At the r2SCAN+rVV10 level, the reaction OH* + imidazole → N2C3H3* + H2O on methylated amorphous SiO2 (a model of SiOCH), with 2.8 Si-CH3 and 1.4 OH per nm² (1.45 nm² cell) (remark: this method missed its lab check on barriers; one patch of a glass that a learned potential made; the slab may have a lower form) shows a barrier height measured from the adsorbed state of 2.40 eV and an apparent barrier (transition state vs. separated reactants) of 1.32 eV.